[r²SCAN] low-density non-crystalline InGaZnO4 (mass density 5.24 g/cm³), Zn atom (bonded to 4 O; 3.96 Å from the defect) at an O vacancy holding one H (charge -1; as H on metal; the missing O was bonded to 1 Ga and 2 Zn; nearest metals Zn at 1.6 Å, Ga at 1.7 Å, Zn at 2.1 Å, Zn at 2.8 Å and Zn at 3.7 Å) (remark: not checked against measurements; a learned potential made the glass; it may ionize in a larger cell; metals trap two of the electrons, and in HSE06 such forms are almost never as stable as charge +1; without the cell's charged background, about 0.2 eV higher per unit of positive charge; with the core hole its sign may differ): Zn 1s XPS binding energy shift (initial-state approximation) referenced to the mean of all Zn sites in the defect-free film = -0.20 eV, initial-state chemical shift of the Zn 1s XPS binding energy from the same atom's defect-free value = -0.10 eV